DFT results

F occupying the oxygen site in underdense a-InGaZnO4 (ρ = 5.53 g cm⁻³), defect charge +1, fluoride anion with Ga–F and Zn–F bonds of 1.88 and 2.04 Å, respectively; r²SCAN (remark: a learned potential made the glass); largest harmonic vibrational wavenumber with only the defect atoms free to move 452 cm-1; Bader charge on that F atom -0.78 e